Calculated properties

formula & space group & system & method & E$_{strain}$ [meV per atom] & mean in-plane normal stress in the tension-positive convention [GPa] \\
\hline
hcp Ru & P63/mmc & -0.75% biaxial strain in the (10-10) plane & EAM (force field) & 3.522 & -5.831 \\